{"formula": "PbSe", "sg": "Cmcm", "case": "two-dimensional crystal, 2 monolayers", "xc": "PBE0@PBE", "calculated bandgap [eV]": 2.2, "measured": "bulk PbSe (cubic, Fm-3m): band gap 0.27 eV (300 K)"}
{"formula": "O₅SnW", "sg": "Pm", "xc": "r2SCAN", "calculated bandgap [eV]": 2.1}
{"formula": "galena (PbS)", "sg": "Fm3̄m", "case": "(110)-oriented surface, thickness t = 4.2 Å", "xc": "HSE06", "calculated bandgap [eV]": 2.5, "measured": "bulk PbS (Fm-3m): band gap 0.4 eV (bulk)"}
{"formula": "PdPtSTe", "sg": "R3m", "case": "two-dimensional crystal, 4 monolayers", "xc": "optB88-vdW", "calculated bandgap [eV]": 0.0}
{"formula": "Si₃Sn (112̄0) surface", "sg": "R3m", "case": "H-terminated 8.1 Å slab", "xc": "HSEsol", "calculated bandgap [eV]": 1.7}
{"formula": "AlGaN₂ (010) surface", "sg": "Pmc2₁", "case": "thickness t = 11.0 Å", "xc": "PBEsol", "calculated bandgap [eV]": 2.1}
{"formula": "BiSb", "case": "slab model of the (112̄0) surface, ~9 Å thick", "xc": "PBEsol", "calculated bandgap [eV]": 0.2}
{"formula": "chalcopyrite AlCuTe₂ (110) surface", "case": "thickness t = 4.3 Å", "xc": "PBE", "calculated bandgap [eV]": 1.9, "measured": "bulk AlCuTe2 (I-42d): band gap 2.06 eV"}
{"formula": "S₄TaW", "sg": "Pmma", "case": "two-dimensional crystal, 1L", "xc": "r2SCAN+SOC", "calculated bandgap [eV]": 0.0}
{"formula": "Al₂PSb", "sg": "R3m", "xc": "PBE0@PBE", "calculated bandgap [eV]": 1.8}
{"formula": "α-Li₃N (101̄0) surface", "case": "thickness t = 15.6 Å", "xc": "PBE", "calculated bandgap [eV]": 0.9, "measured": "bulk Li3N (P6/mmm): band gap 2.2 eV (300 K)"}
{"formula": "AlLi", "case": "slab model of the (110) surface, approx. thickness 11 Å, Cd instead of the outermost Li", "xc": "LDA", "calculated bandgap [eV]": 0.0}